formula & symmetry & case & theory & remark & γ_surf (at mid-range chemical potentials) [J/m^2] \\
\hline
Pd2Si (palladium silicide) & P-62m & (10-11) surface, outer planes as cut: Pd/Pd/Pd/Pd at depths of 0.0/0.5/0.8/1.1 Å & optB88-vdW//rev-vdW-DF2 & not checked against measurements & 2.0 \\